DFT results

| Compound | Space group | System | Method | Remark | Result |
|---|---|---|---|---|---|
| C-type Sc₂O₃ | - | H in an interstitial position neighboring Mg on the Sc site (Hᵢ–Mg_Sc), charge 0, C1 symmetry, local vibrational mode: the 3rd highest of 3, a bend or wag of H across its bond to O | DFT (r2SCAN) | - | KE(defect H)/KE(mode) 0.94; modal KE fraction (O neighbour, 1.01 Å from defect H) 0.03; angle between ⟨110⟩ and the displacement of the defect H atom 3 deg |
| HfZrO₄ | Pc | interstitial O neighboring Si on the Hf site (Oᵢ–Si_Hf), polar orthorhombic phase, Hf and Zr in alternate (001) planes, charge -2, at a 3-fold site of O, C1 symmetry, local vibrational mode: the 3rd highest of 3 found about its light atoms, mostly of atoms other than the defect's O and Si | DFT (r2SCAN) | may lie within the host's longitudinal optical band | normalised kinetic energy distribution (KED) weight in the mode for a neighbouring O atom 2.44 Å away from the defect's O 0.38; modal KE fraction (nearby O, higher value of 2) 0.16; fraction of the mode's kinetic energy on a nearby O atom (smaller contribution of 2 such atoms) 0.07; modal KE fraction (O neighbour, 1.69 Å from defect Si) 0.06; KE(defect Si)/KE(mode) 0.04; modal KE fraction (O neighbour, 1.67 Å from defect Si) 0.02 |
| bixbyite In2O3 | Ia-3 | N on O's site next to W on In's site, charge +2, C1 symmetry, local vibrational mode: the 2nd highest of 6, mostly of atoms other than the defect's N | DFT (r2SCAN) | - | modal KE fraction (O neighbour, 2.65 Å from defect N) 0.33; modal KE fraction (O neighbour, 2.87 Å from defect N) 0.21; fractional contribution to the mode kinetic energy from an O atom in the neighbourhood of the defect 0.17; KE(defect N)/KE(mode) 0.05; modal KE fraction (O neighbour, 2.73 Å from defect N) 0.03; fraction of the mode's kinetic energy on a W atom 1.80 Å from the defect's N atom 0.03 |
| cubic GaAs | - | Cu on the Ga site neighboring B on the Ga site (Cu_Ga–B_Ga), charge -2, Cs symmetry, local vibrational mode: the 2nd highest of 3 | DFT (r2SCAN) | - | KE(defect B)/KE(mode) 0.94; modal KE fraction (As neighbour, 2.17 Å from defect B) 0.02; angle between ⟨100⟩ and the displacement of the defect B atom 15 deg |
| wurtzite GaN | P63mc | B on Ga's site next to Mg on Ga's site, charge 0, C1 symmetry, local vibrational mode: the 9th highest of 9, in a phonon gap | DFT (r2SCAN) | - | modal KE fraction (N neighbour, 1.55 Å from defect B) 0.27; KE(defect B)/KE(mode) 0.19; modal KE fraction (N neighbour, 1.49 Å from defect B) 0.17; modal KE fraction (N neighbour, 1.53 Å from defect B) 0.16; fractional contribution to the mode kinetic energy from a Mg atom in the neighbourhood of the defect 0.04 |
| beta-Ga₂O₃ | C2/m | Si on the Ga site neighboring N on the O site (Si_Ga–N_O), charge 0, at a 4-fold site of O and a 4-fold site of Ga, Cs symmetry, local vibrational mode: the highest of 4, shared by the defect's N and Si | DFT (r2SCAN) | - | KE(defect N)/KE(mode) 0.67; KE(defect Si)/KE(mode) 0.23 |
| 4H-SiC | P63mc | B on Si's site next to interstitial O, 4H polytype, charge -1, Cs symmetry, local vibrational mode: the highest of 5, shared by the defect's O and B | DFT (r2SCAN) | - | KE(defect O)/KE(mode) 0.57; fraction of the mode's kinetic energy on a C atom 1.42 Å from the defect's O atom 0.24; KE(defect B)/KE(mode) 0.16; vibration angle of the defect's O atom with respect to the c-axis 68 deg |
| alpha-Al₂O₃ | R3̄c | Ga on the Al site neighboring C on the Al site (Ga_Al–C_Al), charge +3, C1 symmetry, local vibrational mode: the 2nd highest of 3 | DFT (r2SCAN) | - | KE(defect C)/KE(mode) 0.74; fractional contribution to the mode's kinetic energy from the larger contributor of 2 oxygen atoms 1.30 Å from the defect's carbon 0.13; mode kinetic energy fraction on O at 1.30 Å from the defect C atom (lower value of 2 such neighbors) 0.09; vibration angle of the defect's C atom with respect to the c-axis 88 deg |
| cubic BAs | - | H in an interstitial position neighboring C on the As site (Hᵢ–C_As), charge 0, C3v symmetry, local vibrational mode: the 8th highest of 9, 2-fold degenerate, in a phonon gap | DFT (r2SCAN) | - | KE(defect C)/KE(mode) 0.33; largest single-atom fractional contribution to the mode kinetic energy among the 3 B neighbors 1.70 Å away from the C of the defect 0.15; kinetic energy fraction of the mode localized on the 2nd largest contributor of the 3 B neighbors at 1.70 Å from the defect C 0.15; kinetic energy fraction of the mode localised on the 3rd largest contributor of the 3 B neighbours at 1.70 Å from the defect C 0.12; fraction of the mode's kinetic energy on a B atom 1.42 Å from the defect's H atom 0.07; KE(defect H)/KE(mode) 0.03 |
| zincblende AlAs | F4̄3m | vacant As site neighboring C on the As site (Va_As–C_As), charge +2, Cs symmetry, local vibrational mode: the 4th highest of 8, mostly of atoms other than the defect's C | DFT (r2SCAN) | the structure may be metastable in r2SCAN; may lie within the host's longitudinal optical band | modal KE fraction (Al neighbour, 1.95 Å from defect C) 0.22; modal KE fraction (Al neighbour, 2.04 Å from defect C) 0.19; fractional contribution to the mode's kinetic energy from the larger contributor of 2 aluminum atoms 2.03 Å from the defect's carbon 0.18; mode kinetic energy fraction on Al at 2.03 Å from the defect C atom (lower value of 2 such neighbors) 0.18 |
| B4 ZnO | - | Si on the Zn site neighboring Mg on the Zn site (Si_Zn–Mg_Zn), charge +2, Cs symmetry, local vibrational mode: the 8th highest of 9 found about its light atoms, in a phonon gap | DFT (r2SCAN) | further local modes may be missing | KE(defect Mg)/KE(mode) 0.38; modal KE fraction (O neighbour, 1.96 Å from defect Mg) 0.10; fractional contribution to the mode kinetic energy from a Zn atom in the neighbourhood of the defect 0.08; fractional contribution to the mode's kinetic energy from the larger contributor of 2 oxygen atoms 1.94 Å from the defect's magnesium 0.04; mode kinetic energy fraction on O at 1.94 Å from the defect Mg atom (lower value of 2 such neighbors) 0.03; modal KE fraction (O neighbour, 1.66 Å from defect Si) 0.02 |
| zincblende GaP | F4̄3m | vacant Ga site neighboring N on the P site (Va_Ga–N_P), charge -3, C3v symmetry, local vibrational mode: the highest of 2, 2-fold degenerate | DFT (r2SCAN) | - | KE(defect N)/KE(mode) 0.92; largest single-atom fractional contribution to the mode kinetic energy among the 3 Ga neighbors 1.92 Å away from the N of the defect 0.03; kinetic energy fraction of the mode localized on the 2nd largest contributor of the 3 Ga neighbors at 1.92 Å from the defect N 0.03; kinetic energy fraction of the mode localised on the 3rd largest contributor of the 3 Ga neighbours at 1.92 Å from the defect N 0.03 |
| zincblende ZnTe | - | H in an interstitial position neighboring P on the Te site (Hᵢ–P_Te), charge 0, C3v symmetry, local vibrational mode: the 6th highest of 7 found about its light atoms, mostly of atoms other than the defect's H and P, 2-fold degenerate, in a phonon gap | DFT (r2SCAN) | the defect has a further local mode, which wasn't calculated | modal KE fraction (nearby Te, 4th highest value of 4) 0.04 |
| hexagonal La2O3 | P-3m1 | Si on La's site next to a vacancy of La, charge -2, C1 but nearly Cs symmetry, local vibrational mode: the 4th highest of 5 | DFT (r2SCAN) | - | fractional contribution to the mode's kinetic energy from the larger contributor of 2 oxygen atoms 1.67 Å from the defect's silicon 0.42; mode kinetic energy fraction on O at 1.67 Å from the defect Si atom (lower value of 2 such neighbors) 0.30; KE(defect Si)/KE(mode) 0.17; modal KE fraction (O neighbour, 1.64 Å from defect Si) 0.09 |
| 2H-WSe₂ | - | vacant W site neighboring O on the Se site (Va_W–O_Se), 2H polytype, at the measured lattice, charge -2, C1 but nearly Cs symmetry, local vibrational mode: the 3rd highest of 3 | DFT (r2SCAN) | the ground state's spin is unsure; may lie within the host's longitudinal optical band | KE(defect O)/KE(mode) 0.80; fraction of the mode's kinetic energy on a W atom 1.96 Å from the defect's O atom 0.04; fraction of the mode's kinetic energy on a W atom 1.94 Å from the defect's O atom 0.03; vibration angle of the defect's O atom with respect to the c-axis 55 deg |
| cubic Y₂O₃ | - | Si on the Y site neighboring Al on the Y site (Si_Y–Al_Y), charge +1, C1 symmetry, local vibrational mode: the 3rd highest of 5, mainly a stretch of O-Si | DFT (r2SCAN) | - | modal KE fraction (O neighbour, 1.69 Å from defect Si) 0.58; KE(defect Si)/KE(mode) 0.34; angle between ⟨111⟩ and the displacement of the defect Si atom 9 deg |
| zincblende SiGe | - | O in an interstitial position neighboring Sb on the Si site (Oᵢ–Sb_Si), an ordered alloy, charge -1, Cs symmetry, local vibrational mode: the 5th highest of 8, mostly of atoms other than the defect's O | DFT (r2SCAN) | - | greater of the fractional contributions to the mode kinetic energy from the 2 Si neighbours 1.75 Å away from the O of the defect 0.28; lower of the kinetic energy distribution (KED) fractions for the 2 silicon atoms 1.75 Å from the defect's oxygen 0.27; fractional contribution to the mode kinetic energy from a Si atom in the neighbourhood of the defect 0.05 |
| zincblende InP | F4̄3m | P-on-In antisite neighboring a P-on-In antisite (P_In–P_In), charge 0, C1 symmetry, local vibrational mode: the 14th highest of 15 found about its light atoms, in a phonon gap | DFT (r2SCAN) | further local modes may be missing | E_kin(atom)/E_kin(mode) for one P at 2.28 Å from the defect P 0.03 |
| monoclinic ZrO₂ | P2₁/c | N on the O site neighboring Ga on the Zr site (N_O–Ga_Zr), charge +4, at a 3-fold site of O, C1 symmetry, local vibrational mode: the highest of 3, mainly a stretch of O-N | DFT (r2SCAN) | the structure may be metastable in r2SCAN | KE(defect N)/KE(mode) 0.57; modal KE fraction (O neighbour, 1.23 Å from defect N) 0.42 |
| β-Si₃N₄ | - | Ti on the Si site neighboring Mg on the Si site (Ti_Si–Mg_Si), charge -1, C1 symmetry, local vibrational mode: the highest of 4, mostly of atoms other than the defect's Mg | DFT (r2SCAN) | - | modal KE fraction (N neighbour, 1.93 Å from defect Mg) 0.74; modal KE fraction (nearby Si, higher value of 2) 0.09; fraction of the mode's kinetic energy on a nearby Si atom (smaller contribution of 2 such atoms) 0.07 |
| hafnon (HfSiO₄) | - | vacant Si site neighboring P on the Si site (Va_Si–P_Si), charge 0, C1 symmetry, local vibrational mode: the 2nd highest of 2 | DFT (r2SCAN) | may lie within the host's longitudinal optical band | KE(defect P)/KE(mode) 0.23; fractional contribution to the mode's kinetic energy from the larger contributor of 2 oxygen atoms 1.54 Å from the defect's phosphorus 0.11; modal KE fraction (O neighbour, 1.53 Å from defect P) 0.10; mode kinetic energy fraction on O at 1.54 Å from the defect P atom (lower value of 2 such neighbors) 0.09; modal KE fraction (O neighbour, 1.55 Å from defect P) 0.04; KE(defect O)/KE(mode) 0.04 |
| MgO | Fm3̄m | H in an interstitial position neighboring Al on the Mg site (Hᵢ–Al_Mg), charge 0, Cs symmetry, local vibrational mode: the 2nd highest of 4 | DFT (r2SCAN) | - | KE(defect H)/KE(mode) 0.97; angle between ⟨110⟩ and the displacement of the defect H atom 0 deg |
| 2H-MoS2 | P63/mmc | vacancy of S next to interstitial H, 2H polytype, at the measured lattice, charge -1, C3v symmetry, local vibrational mode: the 2nd highest of 2, 2-fold degenerate | DFT (r2SCAN) | - | KE(defect H)/KE(mode) 0.97 |
| wurtzite AlN | - | S on the N site neighboring Be on the Al site (S_N–Be_Al), charge +1, Cs symmetry, local vibrational mode: the only one | DFT (r2SCAN) | may lie within the host's longitudinal optical band | KE(defect Be)/KE(mode) 0.58; fractional contribution to the mode's kinetic energy from the larger contributor of 2 nitrogen atoms 1.63 Å from the defect's beryllium 0.15; mode kinetic energy fraction on N at 1.63 Å from the defect Be atom (lower value of 2 such neighbors) 0.15; vibration angle of the defect's Be atom with respect to the c-axis 90 deg |